| Crystal | Symmetry | System | Theory | Result |
|---|---|---|---|---|
| K2PtO4 | I4/mmm | - | r2SCAN | density ρ 4.16 g/cm^3; crystal binding energy relative to isolated atoms 3.56 eV atom⁻¹ |
| Y3Nb6C4Te3 | P4/mmm | spin polarisation off | r2SCAN+rVV10 | density ρ 6.92 g/cm^3; crystal binding energy relative to isolated atoms 6.54 eV atom⁻¹; electronic density of states at the Fermi level N(E_F) 0.457 per eV per atom |